Simulation summary

According to optB88-vdW//r2SCAN+rVV10, bis(tert-butylimido)bis(dimethylamido)molybdenum adsorbed on a full inhibitor layer of ethanol (bound by EtOH → C2H5O* + ½ H2; 6.7 per nm²), less one molecule per cell, on clean W(110) (slab cell with a surface area of 1.48 nm²) (remark: not checked against measurements; the reference layer relaxed to a lower form) has a molecular ΔE_ads (negative for binding) of -1.05 eV. According to r2SCAN+rVV10, H2 adsorbed on Cu2O(100) with 5.6 bridging OH per nm² (a model of copper's native oxide), carrying the product of Ru(tmm)(CO)3 → Ru(tmm)(CO)2* + CO (slab cell with a surface area of 1.43 nm²) (remark: not checked against measurements; the precursor's own reaction is doubtful) has a molecular ΔE_ads (negative for binding) of -0.09 eV. According to HSE06-D3(BJ)//r2SCAN+rVV10, HfCl4 adsorbed on a full inhibitor layer of acetic acid (bound by AcOH + NH2* → C2H3O2* + NH3; 4.3 per nm²), less one molecule per cell, on non-crystalline Si3N4 with 4.3 surface NH2 and 4.3 surface NH per square nanometer (slab cell with a surface area of 1.16 nm²) (remark: not checked against measurements; one patch of a glass that a learned potential made; the slab has a lower form) has a molecular ΔE_ads (negative for binding) of -2.22 eV. According to HSE06-D3(BJ)//r2SCAN+rVV10, H2O adsorbed on a full inhibitor layer of hexamethyldisilazane (bound by SiMe3(NHSiMe3) + H* → SiC3H9* + SiC3H11N; 2.5 per nm²) on non-crystalline HfO2 with 6.7 surface OH groups per square nanometer (slab cell with a surface area of 1.19 nm²) (remark: r2SCAN+rVV10 missed its lab check on layers' densities and losses; one patch of a glass that a learned potential made) has a molecular ΔE_ads (negative for binding) of -0.88 eV. At the rev-vdW-DF2//r2SCAN+rVV10 level, tricarbonyl(trimethylenemethane)ruthenium adsorbed on a-Si2N2O (NH2: 1.7 nm⁻², OH: 3.4 nm⁻², NH: 3.4 nm⁻²) (slab cell with a surface area of 1.18 nm²) (remark: not checked against measurements; one patch of a glass that a learned potential made; the slab has a lower form) shows a molecular ΔE_ads (negative for binding) of -0.64 eV. At the optB88-vdW//r2SCAN+rVV10 level, MoOCl4 adsorbed on a full inhibitor layer of ethanol (bound by EtOH → C2H5O* + ½ H2; 6.7 per nm²) on clean TiN(100) surface (slab cell with a surface area of 1.78 nm²) (remark: not checked against measurements; the adsorbed precursor is ionized, so this holds only at about one per cell) shows a molecular ΔE_ads (negative for binding) of -1.68 eV. According to r2SCAN+rVV10, ethanol adsorbed on non-crystalline SiO2 with 4.1 surface OH groups per square nanometer (slab cell with a surface area of 1.45 nm²) (remark: not checked against measurements; one patch of a glass that a learned potential made; the slab has a lower form) has a molecular ΔE_ads (negative for binding) of -1.00 eV. At the optB88-vdW//r2SCAN+rVV10 level, HfI4 adsorbed on a full inhibitor layer of butanethiol (bound by BuSH → C4H9S* + ½ H2; 5.7 per nm²) on bare Ru(0001) (1.57 nm² cell) (remark: not checked against measurements) shows a molecular ΔE_ads (negative for binding) of -0.61 eV. At the HSE06-D3(BJ)//r2SCAN+rVV10 level, H2 adsorbed on a full inhibitor layer of benzenethiol (bound by PhSH + OH* → C6H5S* + H2O; 2.7 per nm²) on non-crystalline Al2O3 with 7.2 surface OH groups per square nanometer (slab cell with a surface area of 1.11 nm²) (remark: r2SCAN+rVV10 missed its lab check on layers' densities and losses; includes a surface proton's move; one patch of a glass that a learned potential made; the reference surface relaxed to a lower form; the slab has a lower form) shows a molecular ΔE_ads (negative for binding) of -0.04 eV. According to rev-vdW-DF2//r2SCAN+rVV10, tetrakis(dimethylamido)hafnium adsorbed on a full inhibitor layer of aniline (bound by aniline + OH* → C6H6N* + H2O; 4.3 per nm²), less one molecule per cell, on amorphous InGaZnO4 with 6.9 OH per nm² (1.16 nm² cell) (remark: not checked against measurements; one patch of a glass that a learned potential made; the slab has a lower form) has a molecular ΔE_ads (negative for binding) of -0.81 eV. According to r2SCAN+rVV10, GeH4 adsorbed on H-terminated Si(110) (one H per top-layer Si atom) (slab cell with a surface area of 1.25 nm²) (remark: not checked against measurements) has a molecular ΔE_ads (negative for binding) of -0.15 eV. At the r2SCAN+rVV10 level, Mo(CO)6 adsorbed on a full inhibitor layer of 1-hexyne (bound by BuCCH → C6H9* + ½ H2; 5.9 per nm²) on clean Mo(110) (slab cell with a surface area of 1.54 nm²) (remark: not checked against measurements) shows a molecular ΔE_ads (negative for binding) of -0.35 eV.